DFT results

PBE gives K4RuIrO6 in C2 a volume of 14 Å³ per atom.